Computed values

CuPt2 [P63/mmc, No. 194], (0001) face, 13.2 Å thick | PBEsol+SOC | electron work function 5.8 eV